Simulation summary

## PtAu2Zn (P4/mmm), neutral Au vacancy, 32-atom cell, from the pure elements
r2SCAN+SOC results
E_f: 0.82 eV

## Ni9Ga2As (#123), neutral Ga vacancy, 48-atom cell, from the pure elements
DFT-r2SCAN results
E_f: 3.04 eV

## La6AlBi (P4/mmm), neutral La vacancy (next to 4 Bi and 8 La), 32-atom cell, from the pure elements
DFT-r2SCAN results
E_f: 1.00 eV

## In5Al3As4Sb4 (#160), neutral In vacancy (site 1 of 5), 64-atom cell, from the pure elements
SevenNet-l3i5 (machine-learned potential) results
E_f: 1.57 eV

## Rh2CuAl8 (#12), neutral Cu on the Rh site, 33-atom cell, from the pure elements
optB86b-vdW results
remark: doubtful: it includes the strain energy of another functional's geometry
E_f: 1.92 eV

## Sc5Ir3 (#2), neutral Ir self-interstitial, 32-atom cell, Sc-rich
PET-OMAD-S (machine-learned potential) results
E_f: 1.86 eV

## ScHf2TaC4 (#10), neutral Sc on the Ta site, 32-atom cell, from the pure elements
DFT-HSE06 results
remark: doubtful: it includes the strain energy of another functional's geometry
E_f: 1.75 eV

## Na2SrSnI6 (#146), neutral Sr vacancy, 40-atom cell, from the pure elements
DFT-r2SCAN results
E_f: 6.51 eV